## Ga-Zn-O in the amorphous phase (Ga:Zn at. ratio 2:1), O atom (neighbours Ga at 1.80 Å (which has 4 O), Ga at 1.81 Å (4 O), Zn at 1.94 Å (4 O); 2.79 Å from the defect) at an O vacancy (charge +2; the missing O was bonded to 2 Ga and 1 Zn; nearest metals Zn at 2.2 Å, Ga at 2.7 Å, Ga at 3.3 Å, Ga at 3.5 Å and Zn at 3.5 Å), convolved with a 1 eV broadening function, energies calibrated on the observed peak of ZnO
r2SCAN with a full core hole results
remark: not checked against measurements; a learned potential made the glass
maximum cross-section σ_max of the 1st of 3 O K-edge absorption peaks: 1.17 Mb
O K-edge XANES peak height (absolute cross section, 2nd of 3 peaks): 1.19 Mb
maximum cross-section of the 3rd of 3 peaks in the O K-edge absorption spectrum: 0.54 Mb

## amorphous InGaZnO4 quenched at 270 K/ps, O atom (neighbours Ga at 1.83 Å (which has 4 O), Ga at 1.93 Å (5 O), Ga at 2.08 Å (5 O)), quenched sample no. 5, free of defects, convolved with a 1 eV broadening function, energies calibrated on the observed peak of ZnO
LAK with a full core hole on r2SCAN geometries results
remark: not checked against measurements; a learned potential made the glass
maximum cross-section σ_max of the 1st of 3 O K-edge absorption peaks: 0.93 Mb
O K-edge XANES peak height (absolute cross section, 2nd of 3 peaks): 0.99 Mb
maximum cross-section of the 3rd of 3 peaks in the O K-edge absorption spectrum: 0.76 Mb

## In-Ga-O in the amorphous phase (In:Ga at. ratio 2:1), O atom (neighbours In at 2.11 Å (which has 6 O), In at 2.13 Å (5 O), In at 2.23 Å (5 O), In at 2.25 Å (6 O)), quenched sample no. 5, free of defects, convolved with a 1 eV broadening function, energies calibrated on the observed peak of ZnO
r2SCAN with a full core hole results
remark: not checked against measurements; a learned potential made the glass
maximum cross-section σ_max of the 1st of 2 O K-edge absorption peaks: 1.13 Mb
O K-edge XANES peak height (absolute cross section, 2nd of 2 peaks): 0.74 Mb